When a (0001)-oriented surface of Ir$_2$Ba$_4$O$_9$ (space group P$\bar{3}$m1) (half a layer of Ba termination above BaO$_3$) is calculated with r2SCAN meta-GGA, the vacuum work function is 1.38 eV. When the (0001) surface of Cu3O2 (space group R-3m) (ending in O over 3 Cu) is calculated with r2SCAN meta-GGA, the vacuum work function is 5.38 eV.